Calculated properties

According to r2SCAN, a Zn atom (bonded to 4 O; 3.42 Å from the defect) at an O vacancy (charge 0; the missing O was bonded to 2 In and 1 Ga; nearest metals In at 1.7 Å, Ga at 1.7 Å, In at 1.8 Å, Zn at 3.4 Å and In at 3.8 Å) in low-density a-InGaZnO4 model with ρ = 4.75 g·cm⁻³ (remark: such values missed their lab check; a learned potential made the glass) has a quadrupole coupling C_Q of ⁶⁷Zn of -26.8 MHz and a field-gradient asymmetry η of 0.41.